## CdZnNb2S7 (space group C2)
PET-OMat-S+D3(BJ) (machine-learned potential) results
atomic volume: 24 Å³/atom

## GdPt5 (space group P6/mmm)
PET-OMat-S (machine-learned potential) results
remark: without LO-TO splitting
maximum zone-center phonon frequency (no LO-TO splitting): 229 1/cm

## NaCsGeCl6 (space group F-43m), +0.8% biaxial strain parallel to (110)
HSE06@PBE results
calculated band-gap energy: 2.8 eV

## CdZn4S4Se (space group R3m), -3.6% uniaxial deformation along [11-20]
MACE-MPA-0 (machine-learned potential) results
atomic volume: 22 Å³/atom

## InCuGa2O4 (space group P-6m2)
GGA-PBE results
a-axis length: 3.031 Å
lattice parameter c: 12.41 Å
calculated density: 6.421 g cm⁻³
mean distance to the closest neighbouring atom: 2.001 Å

## BiSbTe3, isolated sheet
PBEsol+D3 results
remark: doubtful
ionization energy: 5.1 eV

## NaCl-type SnAs
AM05 results
formation energy per atom: -0.1 eV atom⁻¹

## WTiO4 (space group Pmn21), ε_biax = +2% in the (001) plane, all other strains zero
r2SCAN meta-GGA results
mean distance to the closest neighbouring atom: 1.961 Å
shortest Ti nearest-neighbour distance: 1.909 Å
distance from Ti to its farthest first-shell neighbor: 2.122 Å

## GaAlNP (space group Pmm2), -1% biaxial strain parallel to (001)
rSCAN results
remark: doubtful
D(E) averaged from about 0.2 eV below to about 0.2 eV above E_F: 0.025 states/eV per atom

## CdZn5O6 (space group P3m1), at the lattice parameters of MgZn5O6
GGA-PBEsol results
mean distance to the closest neighbouring atom: 1.950 Å
average distance from the Cd site to its 4 nearest neighbors: 2.118 Å

## Ga5Al3Se8 (space group P3m1), -2% biaxial strain parallel to (0001)
PBEsol+D3(BJ) results
calculated band-gap energy: 1.2 eV

## calcite-type GaBO3, -2.4% biaxial strain parallel to (0001)
r2SCAN meta-GGA results
out-of-plane strain ε_⊥ for the (0001) orientation: 1.954 %